formula; space group; system; functional; remark; result
zincblende zinc selenide; -; substitutional Fe on the Zn site; r2SCAN with HSE06 band edges; this method missed its lab check; upper limit of the stable charge-state range 1 e
the gas-phase dissociative electron attachment e⁻ + CH2FCN → CH2F + CN⁻; -; parent molecule: fluoroacetonitrile; CCSD(T)//ωB97X-D3(BJ); not checked against measurements; thermodynamic threshold (T = 0 K) 1.06 eV
free-standing (100) film of 6 cation layers cut from body-centred tetragonal (P42/mnm) AlN; -; hkl relative to a 5.3 Å × 5.3 Å × 3.1 Å cell, unpassivated; one-shot HSE06 on r2SCAN+rVV10 orbitals and geometries; "not checked against measurements; the k-mesh can miss a band edge"; "ionisation potential averaged over the two faces 6.42 eV; electron affinity E_vac − EC (avg. of both sides) 1.99 eV; computed band gap (counting any surface states) 4.4 eV"
CCN adsorbed on Al/Rh-terminated RhAl(110); -; -; r2SCAN+rVV10//rev-vdW-DF2; the same calculation in rev-vdW-DF2 missed its lab check; ΔE_form with CH4, NH3 and H2 gases as the energy reference 5.26 eV
an isolated pair of neutral Xe and La atoms; -; lowest electronic state found, relative to the separate atoms; scalar-relativistic CCSD(T); not checked against measurements; "interaction energy at a separation of 0.9 Å 530.7 eV; interaction energy at a separation of 1 Å 354.8 eV; interaction energy at a separation of 1.2 Å 176.7 eV; interaction energy at a separation of 1.3 Å 128.2 eV; interaction energy at a separation of 1.5 Å 68.99 eV; interaction energy at a separation of 1.6 Å 49.85 eV"
o-phase Hf0.5Zr0.5O2 with W(001) top and bottom electrodes and 6.0 added O per nm²; -; "Hf atom (bonded to 7 O at 2.04 to 2.40 Å; 3.0 Å into the orthorhombic Hf0.5Zr0.5O2 from the electrode's outer plane that the polarization points away from) in a stack"; PBEsol ΔSCF on r2SCAN geometries; "atoms' shifts narrowly missed their lab check; one small model of the interface; the stack has a lower, rebuilt form; the oxide's binding energies are probably too high"; shift in Hf 4f core-electron binding energy (CEBE) on going from HfF4 gas (vacuum-level zero) to the solid (Fermi-level zero) -8.67 eV
clean monoclinic HfO2(-111) surface; -; "C atom (in C6H18HfN3; bonded to 3 H and N; one of 6 alike) of the adsorbed product of the step Hf(NMe2)4 → Hf(NMe2)3* + NMe2*, adsorbed at a surface density of 0.76 × 10¹⁴ per cm²"; r2SCAN ΔSCF on r2SCAN+rVV10 geometries; "its lab check passed, but had no case like this; the product may have lower forms"; C 1s XPS peak position on a binding-energy scale zeroed at the adsorbate-free surface's vacuum level and calibrated with one measured line 290.99 eV
adlayer of IrCp on Ir(111); -; 1.03 nm² surface supercell; RPBE//rev-vdW-DF2; "not checked against measurements; a forced packing, past saturation"; mean energy of formation per adsorbate from Ir(s), CH4(g) and H2(g) at 4.8 per nm² 7.59 eV
Hf(OEt)4 adsorbed on amorphous SiO2 with 4.1 Si-CH3 per nm²; -; 0.34 intact molecules per nm²; r2SCAN+rVV10; one small patch, and a learned potential made the glass; "sum of the net atomic Bader charges over the adsorbate 0.00 e; shift in the local vacuum level above the surface upon adsorption 0.09 eV"
HO2⁻-mediated Si–H bond oxidation of the Si model cluster Si(SiH3)(OH)2–H in water; -; 1 M etchant, +3 explicit H2O, multi-step oxidation; PBE0-D3(BJ)/SMD//B3LYP-D4; this method missed its lab check; "overall free-energy barrier ΔG‡ (25 °C, largest climb from the reactants or any earlier minimum) 53.7 kJ mol⁻¹; log10 of the Eyring rate constant per bond (s⁻¹) at 25 °C and 1 M etchant 3.4"
cubic purple plague; Fm-3m; Al-on-Au antisite; LAK + defect scattering theory; "not checked against measurements; spin-orbit coupling would change it"; residual resistivity per atomic percent in the dilute limit 2.54 μΩ cm per at.%
gas-phase reaction [FeCl2]2 → 2 FeCl2; -; -; a collision-limit estimate on ωB97M-V//PBE0-D3(BJ); "not checked against measurements; spin-contaminated; a ground state's spin is unsure"; "log10 of an upper bound on the high-pressure rate constant in s⁻¹ at 200 °C 2.4; log10 of an upper bound on the high-pressure rate constant in s⁻¹ at 300 °C 5.2; log10 of an upper bound on the high-pressure rate constant in s⁻¹ at 400 °C 7.1"
Ga DB backed by three N atoms near the interface of SiO2 with the polar faces of Al0.25Ga0.75N; -; 0.6 Å into the Al0.25Ga0.75N from interface 1, the metal face, (0001), of Al0.25Ga0.75N against SiO2, total charge 0, reaction: Ga• + H2 → Ga-H + H; r²SCAN; "one path at one site in one model; the H2 is bound to the site; the released atom ends up bonded, not free; not checked against measurements"; "Ea (forward) 1.00 eV; activation energy of the reverse reaction 0.81 eV; EFS − EIS 0.19 eV"
Si substituting for Co at the coincidence interface of Si-terminated CoSi2(111) with Ti(0001); -; most stable site, one antisite atom per 0.86 nm², matched at 7:12 surface cells, rotated by 10.9°, Ti strained by -2.2% and -2.2%; r²SCAN; "an idealized interface, with no sites tried inside the Ti; the partner has distorted; the host has moments that may be an artifact; the interface was relaxed in a higher electronic state"; "nearest-neighbor Si-Si separation around the Si antisite 2.36 Å; distance from the Si antisite atom to the nearest Ti atom 2.50 Å; net Bader charge of the antisite Si -0.72 e; Hirshfeld-partitioned magnetic moment of the antisite Si 0.01 μB; atomic volume of the Si antisite from Voronoi tessellation 13.1 Å^3"
monoclinic ZrO2; P21/c; Fe on Zr's site, in its lowest form at each charge; r²SCAN; not checked against measurements; "(-/2-) defect level above the top of the valence band 3.05 eV; d(ET − EV)/dp, -1/-2 level 29 meV/GPa; pressure coefficient of the (-1/-2) transition level relative to the conduction band, as depth below the CBM -29 meV/GPa"
Bi solute at the Σ5(310)[001] STGB in fcc Cu; -; areal solute density 1/0.81 nm⁻²; GGA-PBEsol; only its sign in r2SCAN was checked against measurements; Δ(2γ_int) per solute atom in the Rice-Wang model, solute at its most stable site on either fracture surface (negative = embrittling) -1.47 eV